* amorphous oxide of In and Zn in the atomic ratio 1:2, O atom (of a hydroxyl; neighbours Zn at 2.07 Å (which has 4 O), Zn at 2.09 Å (4 O), Zn at 2.20 Å (4 O); H at 0.976 Å; 0.98 Å from the defect) at interstitial H (charge -1; as a hydroxyl; nearest metals Zn at 2.5 Å, Zn at 2.6 Å, Zn at 2.6 Å, In at 2.7 Å and In at 2.7 Å): DFT (r2SCAN) (remark: not checked against measurements; a learned potential made the glass; it may ionize in a larger cell; metals trap two of the electrons, and in HSE06 such forms are almost never as stable as charge +1; includes a lasting rearrangement of the glass; without the cell's charged background, about 0.2 eV higher per unit of positive charge; with the core hole its sign may differ) initial-state O 1s binding-energy shift (relative to its element's mean in the defect-free film) 0.87 eV, initial-state O 1s binding-energy shift (relative to the same atom without the defect) 1.13 eV
* amorphous oxide of Ga and Zn in the atomic ratio 5:1, O atom (bonded to 2 Ga; 3.20 Å from the defect) at an O vacancy with one H 2.9 Å away (charge -1; as H on metal; the missing O was bonded to 3 Ga; the metals nearest to the vacant site are Ga at 1.5 Å, Ga at 1.6 Å, Ga at 2.1 Å, Ga at 3.1 Å and Ga at 3.5 Å): DFT (r2SCAN) (remark: not checked against measurements; a learned potential made the glass; metals trap two of the electrons; without the cell's charged background, about 0.2 eV higher per unit of positive charge; with the core hole its sign may differ) initial-state O 1s binding-energy shift (relative to its element's mean in the defect-free film) -0.80 eV, initial-state O 1s binding-energy shift (relative to the same atom without the defect) -0.19 eV